{"compound": "Ta₂Pb₂O₇", "space_group": "Ima2", "method": "HSE06, of the electrons alone, at long wavelengths", "birefringence": 0.027, "refractive index": 2.306}
{"compound": "ZrGeTe₃Se", "space_group": "Cmc2₁", "method": "r²SCAN+rVV10", "density [g/cm³]": 5.94, "energy above competing phases [meV/atom]": 6, "cohesive energy [eV/atom]": 4.07}
{"compound": "Li2Pd2H", "space_group": "P4/mmm", "method": "r²SCAN", "net moment [μB/atom]": 0.00}
{"compound": "CdSb₂Br₂", "space_group": "P-3m1", "method": "r²SCAN with independent particles and rev-vdW-DF2's gap", "electronic permittivity by independent particles": 9.40, "spread of the onset of absorption between polarisations [eV]": 0.61}
{"compound": "NaLi2PdH3", "space_group": "P4/mmm", "method": "r²SCAN", "energy of formation [eV/atom]": -0.39}
{"compound": "NbScCa₂O₆", "space_group": "C2/m", "method": "G0W0 from r²SCAN (with r²SCAN's spin-orbit coupling added)", "calculated least direct gap by G0W0 with spin-orbit coupling [eV]": 5.25, "calculated excess of the least direct gap over the band gap by G0W0 with spin-orbit coupling [eV]": 0.05}
{"compound": "YHgTlPb", "space_group": "P4/mmm", "method": "r²SCAN", "density [g/cm³]": 11.14, "energy above competing phases [meV/atom]": 14, "cohesive energy [eV/atom]": 2.74, "states at Fermi level [per eV per atom]": 0.48}
{"compound": "Hg₅Mg₄Ba", "space_group": "P4/mmm", "method": "r²SCAN+rVV10", "energy of formation [eV/atom]": -0.31}
{"compound": "TaKB₂O₆", "space_group": "Pmc2₁", "method": "r²SCAN", "energy of formation [eV/atom]": -2.77}
{"compound": "VLi₅O₂F₄", "space_group": "C2/m", "method": "r²SCAN+U", "energy of formation [eV/atom]": -2.94}
{"compound": "Hg₂O", "space_group": "P3₁21", "method": "HSE", "calculated band gap [eV]": 0.67}
{"compound": "KCdSb", "space_group": "P213", "method": "r²SCAN", "net moment [μB/atom]": 0.00}
{"compound": "PdCs₂Cl₄", "space_group": "P4/mmm", "method": "an independent-particle absorption spectrum (r²SCAN+rVV10, shifted to HSE06's gap)", "birefringence at 589 nm": 0.173, "refractive index at 589 nm": 1.72, "calculated height of the onset of absorption above the band gap [eV]": 1.16, "experiment": "PdCs2Cl4 (phase not stated): refractive index 1.716 (middle principal value)"}
{"compound": "AlSe₂H", "space_group": "Pm", "method": "r²SCAN with spin-orbit coupling", "spin splitting at the valence edge in r2SCAN [meV]": 67, "Rashba coefficient of the valence edge in r2SCAN [eV Å]": 0.49, "share of the valence edge's spins on one axis in r2SCAN [%]": 100, "overall share of the valence edge's spins on one axis in r2SCAN [%]": 95, "spin splitting at the conduction edge in r2SCAN [meV]": 15}
{"compound": "RbAuSe₂O₈", "space_group": "C2/m", "method": "r²SCAN+rVV10", "density [g/cm³]": 5.22, "energy above competing phases [meV/atom]": -16, "cohesive energy [eV/atom]": 3.57}
{"compound": "ordered Mg₀.₂₅Cd₀.₇₅Ag", "space_group": "R-3m", "system": "wavelength: 633, thickness: 10", "method": "PBEsol, for the best-conducting or the mean polarisation", "energy of the lowest plasmon for the best-conducting or the mean polarisation [eV]": 8.04}
{"compound": "LaSbS", "space_group": "Imm2", "method": "r²SCAN", "volume [Å³/atom]": 26.7}
{"compound": "ThLiGeH", "space_group": "P-6m2", "method": "r²SCAN", "volume [Å³/atom]": 16.2}
{"compound": "MnLaH₉", "space_group": "P-6m2", "method": "GGA-PBEsol", "lowest optical vibration at Γ [cm⁻¹]": 164, "highest vibration at Γ, without the longitudinal shift [cm⁻¹]": 1821, "frequency of H in step with its own copies [cm⁻¹]": 1176}
{"compound": "GaAsP2O8", "space_group": "C2", "method": "G0W0 with spin-orbit coupling", "calculated band gap [eV]": 7.21}
{"compound": "Hf₂GeAs₃", "space_group": "P-4m2", "method": "isotropic Eliashberg theory in PBEsol", "superconducting temperature by isotropic Eliashberg theory [K]": 0.9}
{"compound": "ordered Mg₀.₅Hg₀.₅O", "space_group": "R-3m", "method": "r²SCAN+rVV10", "volume [Å³/atom]": 13.1}
{"compound": "Ni₂Ca₃BN₄", "space_group": "P-4m2", "method": "r²SCAN", "net moment [μB/atom]": 0.00}
{"compound": "PaAsO", "space_group": "P4/nmm", "method": "r²SCAN", "volume [Å³/atom]": 17.2}
{"compound": "Fe2SeS2", "space_group": "Imm2", "method": "r²SCAN+rVV10", "largest atomic moment [μB]": 3.33, "magnetisation [T]": 0.00, "lead of parallel spins over the best other order [meV per magnetic atom]": -523.7}
{"compound": "SrCaTi2O6", "space_group": "Pmc21", "method": "r²SCAN+rVV10", "calculated band gap [eV]": 2.74}
{"compound": "NiThH₄", "space_group": "F-43m", "method": "r²SCAN", "net moment [μB/atom]": 0.00}
{"compound": "LiZnAsO₄·H₂O", "space_group": "Pna2₁", "method": "r²SCAN", "density [g/cm³]": 3.29, "energy above competing phases [meV/atom]": 15, "cohesive energy [eV/atom]": 4.02}
{"compound": "FeCuSe₂", "space_group": "I-42d", "method": "r²SCAN+rVV10", "net moment [μB/atom]": 0.00}
{"compound": "BiK₂CsF₆", "space_group": "Pmmm", "method": "an optimally tuned hybrid (PBE-based)", "tuned share of exact exchange at short range [%]": 39.5, "spread of the Wannier function that it's tuned on [Å²]": 0.85}
{"compound": "Tl3ScCl6", "space_group": "P21/c", "method": "r²SCAN", "change of the mean refractive index with pressure [10⁻³ per GPa]": 55.73, "largest stress-optic coefficient [per TPa]": 38.04, "largest acousto-optic figure of merit for longitudinal sound [10⁻¹⁵ s³/kg]": 124.53, "largest Brillouin figure n⁷p²/ρv [10⁻⁹ m² s/kg]": 924.8}
{"compound": "Sn₂CuLi₂", "space_group": "P-3m1", "method": "r²SCAN", "net moment [μB/atom]": 0.00}